* α-cristobalite SiO$_2$(101) slab with 4.9 single Si–OH groups per square nanometer of surface, reaction O-H* + B(OiPr)3 → O-B(OiPr)2* + iPrOH (first ligand exchange), simulation box cross-sectional area: 1.63 nm2: transition-state theory on r2SCAN+rVV10 (remark: this method missed its lab check on barriers) common logarithm of the rate coefficient in s⁻¹ for reaction from the adsorbed state at T = 100 °C 0.8, common logarithm of the rate coefficient in s⁻¹ for reaction from the adsorbed state at T = 200 °C 3.1, common logarithm of the rate coefficient in s⁻¹ for reaction from the adsorbed state at T = 300 °C 4.6, common logarithm of the rate coefficient in s⁻¹ for reaction from the adsorbed state at T = 400 °C 5.7
* aminated monoclinic HfO2(001), with 3.8 bridging NH2 and 3.8 bridging OH per nm², surface Hf atom (bonded to 5 O and N, and to O of the adsorbate; 1.2 Å below the adsorbate-free surface's top heavy atom) beside adsorbed atomic O, coverage 0.95 per nm²: PBEsol ΔSCF on r2SCAN+rVV10 geometries (remark: its lab check passed, but had no case like this; the surface is metastable, as it has a lower form; at best metastable, as a reacted form is lower; a bond of the surface opens; less sure for a transition metal in a compound) Hf 4f7/2 CLS relative to the substrate component -0.32 eV